Computed values

- orthorhombic HfSi5C4Ge2 in Pmm2, +0.8% biaxial strain in the (100) plane: PBE N(E) within ~0.4 eV of EF 0.186 states/eV per atom, strain energy per atom 1.666 meV/atom, average in-plane stress (σxx + σyy)/2 (tensile > 0) 2.237 GPa
- NiAs-type CrTe in P63/mmc, +2.25% shear strain between [11-20] and [0001]: LDA magnetization M 1.67 μB/atom; vs experimental value: unstrained CrTe (P63/mmc): saturation moment per atom 1.25 μB (0 K)
- monoclinic W2GeSi3 in Pm, +1.5% uniaxial strain along [001]: RPBE N(E) within ~0.4 eV of EF 0.156 states/eV per atom
- tetragonal NaCa2LaTi4O12 in P-42m, -0.8% biaxial strain in the (100) plane: rev-vdW-DF2 effective mass of electrons 0.66 m_e
- tetragonal CsKH2F4 in I422, +2.4% biaxial strain in the (001) plane: HSE06@PBE computed Eg 8.65 eV
- monoclinic Cd3ZnTe2Se2 in Pm: PBEsol average volume per atom 29.3 A^3/atom
- rock salt LaP: PBE (remark: doubtful) N(E) within ~0.2 eV of EF 0.080 states/eV per atom
- orthorhombic FeNi2 in Cmmm: revTPSS N(E) within ~0.2 eV of EF 0.777 states/eV per atom, spin polarisation near the Fermi level -60.32 %, largest on-site spin moment 2.805 μ_B
- Pb2InVO6 in Pmm2, -1% biaxial strain in the (001) plane: rev-vdW-DF2 computed min. direct gap 1.309 eV
- Al2NCl, sheet: PW91 mh* (harmonic average over directions) 1.240 m_e
- cubic Na3CoO3 in I-43m: PBE largest on-site spin moment 2.669 μ_B
- monoclinic Ti3MoSi2C6 in C2, -2% biaxial strain in the (001) plane: r²SCAN first-shell Mo bond distance (max.) 2.003 Å, perpendicular strain ε⊥ along the (001) normal 2.385 %